TiP-type zirconium monoarsenide, r2SCAN-relaxed structure / HSE06 + Boltzmann transport with a constant relaxation time (remark: the same calculation in r2SCAN missed its lab check on Hall coefficients for a constant mean free path) / ordinary weak-field Hall coefficient at 295 K (negative if electron-like) (field along a) -19.8 ×10⁻¹⁰ m³/C / ordinary weak-field Hall coefficient at 295 K (negative if electron-like) (field along c) -8.47 ×10⁻¹⁰ m³/C / ordinary weak-field Hall coefficient at 295 K (negative if electron-like) (averaged over directions) -16.1 ×10⁻¹⁰ m³/C